Simulation summary

According to r2SCAN molecular dynamics, the recoil ejection of F from the surface of hydroxylated monoclinic HfO2(-111) (2.3 terminal and 2.3 bridging OH per nm²) with OH replaced by F at 3.1 per nm² (outward normal impulse on the fluorine atom, bound to the surface via 2 hafnium neighbors and recessed 0.81 Å from the highest atom, recoil energy 7.957 eV, one trajectory in a 1.31 nm² cell at 0 K) has a normal translational energy E_n of F at time 6.11 fs of 7.07 eV, a normal translational energy E_n of F at time 12.77 fs of 5.69 eV, a normal translational energy E_n of F at time 18.91 fs of 4.71 eV, a normal translational energy E_n of F at time 27.07 fs of 3.82 eV, a normal translational energy E_n of F at time 35.97 fs of 3.19 eV and a normal translational energy E_n of F at time 44.97 fs of 2.78 eV.